Simulation summary

optB88-vdW gives intermetallic AgCu$_3$Al$_6$ [P3m1, no. 156] an electronic density of states near the Fermi level (within about 0.4 eV) of 0.289 states/eV per atom.
HISS gives C$_2$Ge$_4$Si$_5$Sn [P1, no. 1] an electronic density of states near the Fermi level (within about 0.4 eV) of 0.121 states/eV per atom.
BEEF-vdW predicts that TaCrFe2Ir12 [Pmm2] (remark: not the ground state) has an electronic density of states near the Fermi level (within about 0.4 eV) of 0.888 states/eV per atom, a spin polarisation of the electronic states near the Fermi level of 16.40 % and a largest on-site spin moment of 2.905 μB.
DFT (r2SCAN) gives a Na$_\text{Zr}$ center in CrB-type AlZr [Cmcm, no. 63] (1 out of 12) an electronic density of states near the Fermi level (within about 0.4 eV) of 0.683 states/eV per atom.